First-principles data

## (0001) face of beta-Si3N4 bearing 6.0 NH2 and 6.0 NH species per square nanometre, Hf atom (bonded to 4 Br, and to N of the surface) of intact adsorbed HfBr4, coverage 0.67 per nm²
r²SCAN ΔSCF on r²SCAN+rVV10 geometries results
remark: not checked against measurements; less sure for a transition metal in a compound
initial-state part of the Hf 4f7/2 shift (relative to Hf bonded to 4 Br in gaseous HfBr4): -1.51 eV

## clean Ru(0001) surface, Hf atom (bonded to 12 C) of intact adsorbed HfCp2Me2, coverage 0.99 per nm²
r²SCAN ΔSCF on r²SCAN+rVV10 geometries results
remark: not checked against measurements; at best metastable, as a reacted form is lower; less sure for a transition metal in a compound
initial-state part of the Hf 4f7/2 shift (relative to Hf bonded to 12 C in gaseous HfCp2Me2, after adding the adsorbate-free surface's work function): 1.93 eV

## monoclinic HfO2 (-111) surface after fluorination (18.3 × 10¹⁴ F atoms/cm²), surface Hf atom (bonded to 3 O and 4 F, and to O of the adsorbate; 2.2 Å below the adsorbate-free surface's top heavy atom) beside intact adsorbed Mo(CO)6, coverage 0.76 per nm²
r²SCAN ΔSCF on r²SCAN+rVV10 geometries results
remark: its lab check passed, but had no case like this; the surface is metastable, as it has a lower form; a bond of the surface opens; less sure for a transition metal in a compound
initial-state part of the Hf 4f7/2 shift (relative to the substrate's own line): 0.82 eV

## Ge(100)-p(2×2) (clean, buckled dimers), Hf atom (bonded to 4 Cl, and to Ge of the surface) of intact adsorbed HfCl4, coverage 0.78 per nm²
r²SCAN ΔSCF on r²SCAN+rVV10 geometries results
remark: not checked against measurements; less sure for a transition metal in a compound
initial-state part of the Hf 4f7/2 shift (relative to Hf bonded to 4 Cl in gaseous HfCl4): -0.46 eV